Within r2SCAN, GdInO3 in Pnma is found to have a heat of formation of -2.76 eV/atom.
Ta4NbC5 in I4/m was studied in r2SCAN, where its heat of formation equals -0.73 eV/atom.
Within HSE06, Cd$_{3}$Mg$_{2}$S$_{3}$Te$_{2}$ in R3m is found to have a heat of formation of -0.90 eV/atom.
Al$_{2}$GaCuRh$_{2}$Hf$_{3}$ in Amm2 was studied in PBEsol, where its heat of formation equals -0.72 eV/atom.
Within optPBE-vdW, Pb$_{6}$Te$_{3}$SeBr$_{4}$ in P1 (remark: doubtful: it includes the strain energy of another functional's geometry) is found to have a heat of formation of -0.75 eV/atom.
ZrCoSi in P21/m was studied in MACE-MPA-0 (machine-learned potential), where its heat of formation equals -0.83 eV/atom.
Zn$_{6}$Cd$_{4}$SeS$_{3}$Te$_{6}$ in Cm was studied in PBEsol, where its heat of formation equals -0.46 eV/atom.
Within LAK, Mg$_{3}$Bi$_{2}$ (magnesium bismuthide) in R$\bar{3}$c (remark: doubtful: it includes the strain energy of another functional's geometry) is found to have a heat of formation of -0.08 eV/atom. Experimentally, Mg3Bi2 (P-3m1) has a formation enthalpy of -36.5 kcal/mol, or -0.317 eV/atom.